Simulation summary

With PBEsol, we obtain for tetragonal zirconium aluminum silicide ZrAl₂Si in I4/mmm, No. 139 a phonon-limited resistivity at 300 K of 26.3 μΩ cm.
With PBEsol, we obtain for In3PAsSb in C2221 a bulk modulus of 53 GPa.
Calculations on B20 PtAl in P213 with r²SCAN yield a lattice constant a of 4.879 Å, a density of 12.70 g/cm³, a mean distance to the nearest neighbour of 2.603 Å and a mean distance from Pt to its 7 nearest neighbours of 2.611 Å. In the lab, it shows a = 4.866 Å (FeSi type) and a density of 12.8 g/cm³ (X-ray).
Calculations on triclinic scandium oxide ScO₂ in P-1, No. 2 with PBEsol (remark: without LO-TO splitting) yield a highest zone-center phonon of 1041 cm⁻¹.
With PBEsol, we obtain for monoclinic Al₂In₂PAsSb₂ in Cm, No. 8 a shear modulus (Hill average) of 27.93 GPa, a Young's modulus (Hill average) of 71.83 GPa, a highest zone-centre vibration of the computed cell of 347.9 cm⁻¹, an energy of mixing from In4PAsSb2 and Al4PAsSb2 in the Cm structure of 9.621 meV/atom, a Poisson's ratio (Hill average) of 0.286 and a Vickers hardness (empirical estimate) of 4.218 GPa.
With HISS, we obtain for hexagonal intermetallic SrPt₃In₂ in P6/mmm, No. 191 (constrained to the SrPt₃Al₂ lattice) a calculated band gap of 0.00 eV.
Calculations on GaBr2I in P-1 (at 2 GPa) with HSE06+D3(BJ) yield a calculated band gap of 3.45 eV.
Calculations on CsRb2ReO4 in I-4 with HSE06 yield a lowest optical phonon at the zone centre (negative if imaginary) of 47.81 cm⁻¹.
Calculations on tetragonal MgYNS in P4/mmm, No. 123 with PET-OMat-S+D3(BJ) (machine-learned potential) yield an elastic constant C44 of 59.47 GPa, a Poisson's ratio (Hill average) of 0.203, a longitudinal speed of sound in a polycrystal of 7.242 km/s, a transverse speed of sound in a polycrystal of 4.419 km/s and an elastic Debye temperature of 576.1 K.
With r2SCAN+D3(BJ), we obtain for alpha-CF4 in C2/c (at 2 GPa) (remark: without LO-TO splitting) a highest zone-center phonon of 1302 cm⁻¹.
Calculations on AsFCl2 in Cm (at 1.5 GPa) with r2SCAN+D3(BJ) (remark: doubtful: it relaxed to a cell whose proportions differ from the given one's by over 8%; without LO-TO splitting) yield a highest zone-center phonon of 566 cm⁻¹.
With PET-OMat-S (machine-learned potential), we obtain for rhombohedral Mg₃BeSTe₃ in R3m, No. 160 a formation energy of -0.82 eV per atom.
Calculations on trigonal RbInAsH in P3m1, No. 156 with PET-OMat-S (machine-learned potential) yield a volume of 27.3 Å³ per atom.
Calculations on LaPtIn3 in Fmm2 with r²SCAN yield a calculated band gap of 0.00 eV.
Calculations on orthorhombic scandium zinc gallium germanide ScZnGaGe in Pmmm, No. 47 with LDA yield a volume of 15.8 Å³ per atom.
Calculations on cubic intermetallic NiIn₂ in Fm-3m, No. 225 (+2% biaxial strain in (001), no Poisson relaxation) with r²SCAN yield a calculated band gap of 0.00 eV.
Calculations on wurtzite MgSe ((10-10)-plane biaxial strain: -1.2%) with LDA yield an energy relative to the unstrained cell of 1.466 meV/atom and a mean in-plane stress, positive in tension of -0.751 GPa.
With PBEsol, we obtain for cubic vanadium rhodium germanide VRhGe in F-43m, No. 216 a hole mass (harmonic mean over directions) of 0.450 m_e, a shear modulus (Hill average) of 62.00 GPa, a Young's modulus (Hill average) of 167.5 GPa, an elastic constant C11 of 246.8 GPa and an elastic constant C12 of 158.0 GPa.
Calculations on orthorhombic SiHF₃ in Cmc2₁, No. 36 (under an applied pressure of 4.5 GPa) with r2SCAN+rVV10 yield a calculated smallest direct gap of 8.996 eV.
Calculations on cubic beryllium zinc telluride BeZn₃Te₄ in P-43m, No. 215 ((001)-plane biaxial strain: -3%) with r²SCAN yield a lowest optical phonon at the zone centre (negative if imaginary) of 57.62 cm⁻¹, a mean electronic relative permittivity of 7.624, a long-wavelength refractive index (mean over directions) of 2.761 and a birefringence (extraordinary less ordinary index) of 0.066.
Calculations on tetragonal sodium radium tin selenide Na₂RaSnSe₄ in I-42m, No. 121 with r²SCAN yield a volume of 31.1 Å³ per atom.
Calculations on tetragonal intermetallic TaMn₂Ga in P4/mmm, No. 123 with r²SCAN yield a magnetic moment of 0.79 μB per atom.
With HISS, we obtain for BeAl2Te3Se in P1 (+1.5% uniaxial strain along [100]) a calculated band gap of 2.71 eV.
With r2SCAN0, we obtain for anatase TiO₂ a calculated band gap of 4.70 eV. In the lab, it shows a band gap of 3.2 eV (anatase).